Formula; Space group; Case; Functional; Remark; Isotropic part of the ¹³⁹La hyperfine tensor [MHz]; Anisotropic ¹³⁹La hyperfine coupling constant b (A∥ = a + 2b) [MHz]
monoclinic ZrO2; P21/c; La on Zr's site, charge +2, spin 3/2, about C1 symmetry, nucleus: La with 7 O at 2.35 to 2.42 Å, part of the defect, 4.33 Å from the atom with the most spin; r2SCAN on HSE06 geometries; "a lower, rearranged state exists; the isotropic part lacks core polarization"; 75.2; -9.95
hexagonal lanthanum oxide; -; pair made of the hydrogen interstitial and the hydrogen interstitial (H_i–H_i), charge -1, spin 1/2, about C2 symmetry, nucleus: La with 7 O at 2.35 to 2.76 Å, 4.81 Å from the atom with the most spin, mean of 2 alike; r2SCAN on HSE06 geometries; "this charge is never the stable one; the isotropic part lacks core polarization"; 25.5; 3.77
ordered Hf0.5Zr0.5O2; Pc; substitutional lanthanum impurity at the zirconium site (LaZr), polar orthorhombic phase, Hf and Zr in alternate (001) planes, charge +1, spin 1, about C1 symmetry, nucleus: La with 8 O at 2.29 to 3.00 Å, part of the defect, 4.72 Å from the atom with the most spin; DD-PBE0 on HSE06 geometries; "a lower, rearranged state exists; the defect's images may have set the spin's place; the isotropic part lacks core polarization"; 65.1; 22.0